Within r²SCAN+rVV10, Cs2NaSiSe in P-42m, No. 111 is found to have a net moment of 0.0 μB/atom.
Be2SnGeP4 in P2221, No. 17 was studied in r²SCAN+rVV10, where its calculated band gap equals 1.1 eV.
Within r²SCAN+U+rVV10, CoHPO3·H2O in Pmn21 is found to have an energy of formation of -1.5 eV/atom.
HgPdO2 in P21/c, No. 14 was studied in G0W0 with the Bethe-Salpeter equation (from r²SCAN), where its energy of the lowest direct exciton by G0W0 and the Bethe-Salpeter equation equals 1.97 eV and its calculated binding energy of the exciton that the optical gap counts equals 0.21 eV.